Computed values

| formula | symmetry | functional | electronic density of states near the Fermi level (within about 0.2 eV) [states/eV per atom] |
|---|---|---|---|
| ZrTaV6 | Amm2 | HSE06 | 0.828 |